First-principles data

cubic AlP, As_Al center, 1×10²⁰ cm⁻³ of defects in the +2 charge state, neglecting phonon-carrier scattering
functional: r²SCAN + T-matrix and Boltzmann transport
remark: this method missed its lab check on dopants that give free carriers
lattice thermal conductivity κL at 300 K in the mass-only approximation for defect scattering: 61.0 W/m-K